| compound | symmetry | observed | method | remark | result |
|---|---|---|---|---|---|
| hexagonal Al$_{4}$SiC$_{4}$(0001) slab | No. 186 | - | r2SCAN+rVV10 | - | surface energy γ 1.34 J/m^2 |
| cubic Ga$_{8}$SbAs$_{7}$ | No. 216 | - | a search for surface states (r2SCAN) | - | calculated energy depth to which empty surface states extend into the bandgap 0.00 eV; calculated extension of filled surface states into the gap from the valence band edge 0.00 eV; calculated energy range of the band gap covered by surface states 0.00 eV |
| Ni2MnGa | I4/mmm | Ni2MnGa (14M martensite): saturation magnetisation 0.603 T (nominal composition); Ni2MnGa (tetragonal martensite): ordered moment 2.83 μB (for Mn, extrapolated to 0 K by fit, polarised neutron scattering) | r2SCAN | - | maximum local magnetic moment 3.62 Bohr magnetons; magnetization 1.15 T; magnitude of the spin polarization at the Fermi level 2 %; E(lowest non-FM order) − E(FM) 60 meV per magnetic atom |
| monoclinic K$_{2}$BaB$_{3}$CN$_{2}$ | No. 5 | - | r2SCAN+rVV10 | - | mass density 2.11 g/cc; energy above the convex hull of competing phases 70 meV/atom; crystal binding energy relative to isolated atoms 5.16 eV atom⁻¹; DOS at E$_{F}$ 0.16 per eV per atom |
| monoclinic CaLaAlHfO$_{6}$ | No. 7 | - | r2SCAN | - | E$_{f}$ -3.61 eV atom⁻¹ |
| cubic Mg$_{3}$CdS$_{4}$(331) slab | No. 215 | - | r2SCAN | - | surface energy γ 0.79 J/m^2 |
| rhombohedral Cs$_{2}$Ti$_{9}$Pb$_{5}$Bi$_{6}$ | No. 160 | - | r2SCAN+rVV10 | the magnetic order is undecided | magnetic moment 0.00 Bohr magnetons per atom |
| tetragonal CsRu$_{2}$Si$_{2}$(001) slab | No. 139 | - | r2SCAN | - | surface energy γ 0.31 J/m^2 |